Simulation summary

MgFe6Ge6 [P6/mmm] was studied in DFT-r2SCAN, where its Fermi-level DOS projected onto Fe 3d orbitals (per eV per Fe atom) equals 0.37, its Fermi-level DOS projected onto Ge 4s orbitals (per eV per Ge atom) equals 0.025 and its Fermi-level DOS projected onto Ge 4p orbitals (per eV per Ge atom) equals 0.11.
Within DFT-r2SCAN, Er₂Pd₂Pb [P4/mbm] is found to have a Fermi-level DOS projected onto Er 5d orbitals (per eV per Er atom) of 0.70, a Fermi-level DOS projected onto Pd 4d orbitals (per eV per Pd atom) of 0.14, a Fermi-level DOS projected onto Pb 6s orbitals (per eV per Pb atom) of 0.030 and a Fermi-level DOS projected onto Pb 6p orbitals (per eV per Pb atom) of 0.43.
ZrTiMnIr [F-43m] was studied in DFT-r2SCAN, where its Fermi-level DOS projected onto Zr 4d orbitals (per eV per Zr atom) equals 0.17, its Fermi-level DOS projected onto Ti 3d orbitals (per eV per Ti atom) equals 0.21, its Fermi-level DOS projected onto Mn 3d orbitals (per eV per Mn atom) equals 0.24 and its Fermi-level DOS projected onto Ir 5d orbitals (per eV per Ir atom) equals 0.068.
Zr₃Ru₂Au [P4/mmm] was studied in DFT-r2SCAN, where its Fermi-level DOS projected onto Zr 4d orbitals (per eV per Zr atom) equals 0.70, its Fermi-level DOS projected onto Ru 4d orbitals (per eV per Ru atom) equals 0.32 and its Fermi-level DOS projected onto Au 5d orbitals (per eV per Au atom) equals 0.13.
Within DFT-r2SCAN, Ca₂Ir₄ZnAs₃ [P-4m2] is found to have a Fermi-level DOS projected onto Ca 3d orbitals (per eV per Ca atom) of 0.35, a Fermi-level DOS projected onto Ir 5d orbitals (per eV per Ir atom) of 0.51, a Fermi-level DOS projected onto Zn 3d orbitals (per eV per Zn atom) of 0.015, a Fermi-level DOS projected onto As 4s orbitals (per eV per As atom) of 0.021 and a Fermi-level DOS projected onto As 4p orbitals (per eV per As atom) of 0.43.
LiYbSb [Pnma] was studied in DFT-r2SCAN, where its Fermi-level DOS projected onto Yb 5d orbitals (per eV per Yb atom) equals 0.083, its Fermi-level DOS projected onto Yb 4f orbitals (per eV per Yb atom) equals 0.66, its Fermi-level DOS projected onto Sb 5s orbitals (per eV per Sb atom) equals 0.001 and its Fermi-level DOS projected onto Sb 5p orbitals (per eV per Sb atom) equals 0.028.
Ni₂IrGa [P4/mmm] was studied in DFT-r2SCAN, where its Fermi-level DOS projected onto Ni 3d orbitals (per eV per Ni atom) equals 0.71, its Fermi-level DOS projected onto Ir 5d orbitals (per eV per Ir atom) equals 0.83, its Fermi-level DOS projected onto Ga 4s orbitals (per eV per Ga atom) equals 0.12 and its Fermi-level DOS projected onto Ga 4p orbitals (per eV per Ga atom) equals 0.13.
Within DFT-r2SCAN, La₂AuC₂ [C2/c] is found to have a Fermi-level DOS projected onto La 5d orbitals (per eV per La atom) of 0.78, a Fermi-level DOS projected onto La 4f orbitals (per eV per La atom) of 0.094, a Fermi-level DOS projected onto Au 5d orbitals (per eV per Au atom) of 0.050 and a Fermi-level DOS projected onto C 2p orbitals (per eV per C atom) of 0.25.
Within DFT-r2SCAN, Ti₄InC₂S [P-6m2] is found to have a Fermi-level DOS projected onto Ti 3d orbitals (per eV per Ti atom) of 0.45, a Fermi-level DOS projected onto In 5s orbitals (per eV per In atom) of 0.028, a Fermi-level DOS projected onto In 5p orbitals (per eV per In atom) of 0.11, a Fermi-level DOS projected onto C 2p orbitals (per eV per C atom) of 0.019 and a Fermi-level DOS projected onto S 3p orbitals (per eV per S atom) of 0.022.
Sn₄SiAs₆ [Cc] was studied in r2SCAN+rVV10, where its Fermi-level DOS projected onto Sn 5s orbitals (per eV per Sn atom) equals 0.032, its Fermi-level DOS projected onto Sn 5p orbitals (per eV per Sn atom) equals 0.045, its Fermi-level DOS projected onto Si 3p orbitals (per eV per Si atom) equals 0.005, its Fermi-level DOS projected onto As 4s orbitals (per eV per As atom) equals 0.009 and its Fermi-level DOS projected onto As 4p orbitals (per eV per As atom) equals 0.052.
Within DFT-r2SCAN, VAlGe [Fdd2] is found to have a Fermi-level DOS projected onto V 3d orbitals (per eV per V atom) of 0.66, a Fermi-level DOS projected onto Al 3p orbitals (per eV per Al atom) of 0.069, a Fermi-level DOS projected onto Ge 4s orbitals (per eV per Ge atom) of 0.011 and a Fermi-level DOS projected onto Ge 4p orbitals (per eV per Ge atom) of 0.078.
Within DFT-r2SCAN, YRhPtIn [F-43m] is found to have a Fermi-level DOS projected onto Y 4d orbitals (per eV per Y atom) of 0.43, a Fermi-level DOS projected onto Rh 4d orbitals (per eV per Rh atom) of 0.95, a Fermi-level DOS projected onto Pt 5d orbitals (per eV per Pt atom) of 0.44, a Fermi-level DOS projected onto In 5s orbitals (per eV per In atom) of 0.069 and a Fermi-level DOS projected onto In 5p orbitals (per eV per In atom) of 0.48.
Mg3Ag4Zn [I4/mmm] was studied in DFT-r2SCAN, where its Fermi-level DOS projected onto Ag 4d orbitals (per eV per Ag atom) equals 0.029 and its Fermi-level DOS projected onto Zn 3d orbitals (per eV per Zn atom) equals 0.004.
Within DFT-r2SCAN, HfNb₂Mo [P4/mmm] is found to have a Fermi-level DOS projected onto Hf 5d orbitals (per eV per Hf atom) of 1.10, a Fermi-level DOS projected onto Nb 4d orbitals (per eV per Nb atom) of 1.08 and a Fermi-level DOS projected onto Mo 4d orbitals (per eV per Mo atom) of 0.76.
SrBiSb [P2₁/m] was studied in r2SCAN+rVV10, where its Fermi-level DOS projected onto Sr 4d orbitals (per eV per Sr atom) equals 0.070, its Fermi-level DOS projected onto Bi 6s orbitals (per eV per Bi atom) equals 0.025, its Fermi-level DOS projected onto Bi 6p orbitals (per eV per Bi atom) equals 0.19, its Fermi-level DOS projected onto Sb 5s orbitals (per eV per Sb atom) equals 0.009 and its Fermi-level DOS projected onto Sb 5p orbitals (per eV per Sb atom) equals 0.17.
Within DFT-r2SCAN, Sc₇Rh₂Bi₂ [Imm2] is found to have a Fermi-level DOS projected onto Sc 3d orbitals (per eV per Sc atom) of 0.79, a Fermi-level DOS projected onto Rh 4d orbitals (per eV per Rh atom) of 0.17, a Fermi-level DOS projected onto Bi 6s orbitals (per eV per Bi atom) of 0.013 and a Fermi-level DOS projected onto Bi 6p orbitals (per eV per Bi atom) of 0.29.